Q: What does DFT-LDA give for AgCu2Pt (space group P-6m2)?
A: The near-Fermi-level density of states (DOS, window half-width ≈ 0.2 eV) is 0.340 states/eV per atom and the ⟨vF⟩ is 8.788 10⁵ m/s.

Q: What does hybrid DFT (HSE06) give for Zr₂HfN (space group C2, no. 5) (under uniaxial strain of +1% in the [100] direction, other dimensions fixed)?
A: The near-Fermi-level density of states (DOS, window half-width ≈ 0.2 eV) is 0.233 states/eV per atom, the strain energy is 1.431 meV/atom and the uniaxial stress (+ tensile, − compressive) is 2.514 GPa.

Task: estimate the DFT-LDA result for Ru2NiAl3 (space group P4/mmm) (on the lattice of Ru2RhAl3).
Answer: near-Fermi-level density of states (DOS, window half-width ≈ 0.2 eV) 0.571 states/eV per atom

Q: What does r²SCAN+SOC give for dicopper tin trisulfide (space group Imm2, no. 44)?
A: The near-Fermi-level density of states (DOS, window half-width ≈ 0.2 eV) is 0.044 states/eV per atom.

Q: What does hybrid DFT (HSE06) give for Rh3Zn2Sb (space group P-3m1) (+1% uniaxial strain along [11-20])?
A: The near-Fermi-level density of states (DOS, window half-width ≈ 0.2 eV) is 0.328 states/eV per atom, the strain energy is 0.935 meV/atom and the uniaxial stress (+ tensile, − compressive) is 2.080 GPa.

Q: What does DFT (r2SCAN) give for CoNiTe2O2 (space group P4mm) (+2.4% biaxial strain in the (001) plane, other dimensions held)?
A: The near-Fermi-level density of states (DOS, window half-width ≈ 0.2 eV) is 0.512 states/eV per atom, the spin polarisation near the Fermi level is -3.33 % and the maximum local spin moment is 2.333 Bohr magnetons.

Task: estimate the hybrid DFT (HSE06) result for NbTa₂ (space group I4/mmm, no. 139).
Answer: near-Fermi-level density of states (DOS, window half-width ≈ 0.2 eV) 1.163 states/eV per atom and ⟨vF⟩ 5.614 10⁵ m/s

Q: What does rSCAN give for Rh₂Ba₂Si₃Ge₃ (space group C2, no. 5) (-2.25% strain applied along the [001] axis)?
A: The near-Fermi-level density of states (DOS, window half-width ≈ 0.2 eV) is 0.404 states/eV per atom.

Task: estimate the r²SCAN+SOC result for Ti₃NbN₄ (space group Pmmm, no. 47) (with the lattice vectors of HfTi₃N₄).
Answer: near-Fermi-level density of states (DOS, window half-width ≈ 0.2 eV) 0.417 states/eV per atom

Task: estimate the LDA (VWN) result for Mg2ZrN2 (space group P-3m1) (-3% uniaxial strain along [0001], other dimensions held).
Answer: near-Fermi-level density of states (DOS, window half-width ≈ 0.2 eV) 0.244 states/eV per atom

Task: estimate the HISS+SOC result for Ca2PtAuP2 (space group P-6m2) (+4.5% biaxial strain in the (001) plane).
Answer: near-Fermi-level density of states (DOS, window half-width ≈ 0.2 eV) 0.148 states/eV per atom, strain energy 35.31 meV/atom and average in-plane normal stress (+ tensile, − compressive) 5.749 GPa

Task: estimate the DFT (PBEsol) result for Ta4C3Si (space group Pmm2) (on the lattice of Mo4C3Si).
Answer: near-Fermi-level density of states (DOS, window half-width ≈ 0.2 eV) 0.627 states/eV per atom

Task: estimate the hybrid DFT (HSE06) result for AlInCa (space group P6̄2m, no. 189) (remark: doubtful).
Answer: near-Fermi-level density of states (DOS, window half-width ≈ 0.2 eV) 0.312 states/eV per atom

Q: What does r²SCAN+rVV10 give for V3Ni (space group Pm-3n)?
A: The near-Fermi-level density of states (DOS, window half-width ≈ 0.2 eV) is 1.381 states/eV per atom.

Task: estimate the WC result for AlHf₂C (space group R3̄m, no. 166).
Answer: near-Fermi-level density of states (DOS, window half-width ≈ 0.2 eV) 0.291 states/eV per atom and ⟨vF⟩ 5.460 10⁵ m/s

Q: What does rev-vdW-DF2 give for GeSnS3Te (space group P3m1) (-1% biaxial strain in the (0001) plane)?
A: The near-Fermi-level density of states (DOS, window half-width ≈ 0.2 eV) is 0.495 states/eV per atom, the strain energy is 0.836 meV/atom and the average in-plane normal stress (+ tensile, − compressive) is -0.435 GPa.

Q: What does DFT-LDA give for PdRu (space group P4/nmm, no. 129)?
A: The near-Fermi-level density of states (DOS, window half-width ≈ 0.2 eV) is 0.990 states/eV per atom and the ⟨vF⟩ is 4.734 10⁵ m/s.

Task: estimate the DFT (r2SCAN) result for IrNi (space group R-3m).
Answer: near-Fermi-level density of states (DOS, window half-width ≈ 0.2 eV) 1.319 states/eV per atom and ⟨vF⟩ 3.967 10⁵ m/s

Task: estimate the DFT (PBEsol) result for Ir₄Nb₃TaLa₂ (space group C222, no. 21).
Answer: near-Fermi-level density of states (DOS, window half-width ≈ 0.2 eV) 0.649 states/eV per atom

Task: estimate the optB88-vdW result for W₄VTa₃ (space group P4/mmm, no. 123).
Answer: near-Fermi-level density of states (DOS, window half-width ≈ 0.2 eV) 0.740 states/eV per atom

Q: What does DFT (r2SCAN) give for Sc2SiS (space group R-3m)?
A: The near-Fermi-level density of states (DOS, window half-width ≈ 0.2 eV) is 0.256 states/eV per atom and the ⟨vF⟩ is 4.927 10⁵ m/s.

Task: estimate the DFT (PBEsol) result for Ti₄N₃ (space group Cmmm, no. 65) (-1.5% strain applied along the [010] axis).
Answer: near-Fermi-level density of states (DOS, window half-width ≈ 0.2 eV) 0.495 states/eV per atom, strain energy 2.679 meV/atom and uniaxial stress (+ tensile, − compressive) -5.468 GPa

Task: estimate the optB88-vdW result for Ga₂InAg (space group Pmm2, no. 25) (remark: doubtful).
Answer: near-Fermi-level density of states (DOS, window half-width ≈ 0.2 eV) 0.437 states/eV per atom and ⟨vF⟩ 8.813 10⁵ m/s

Q: What does r²SCAN+SOC give for SnAuAg₄ (space group C2, no. 5) (-3.6% strain applied along the [001] axis)?
A: The near-Fermi-level density of states (DOS, window half-width ≈ 0.2 eV) is 0.272 states/eV per atom and the uniaxial stress (+ tensile, − compressive) is -2.406 GPa.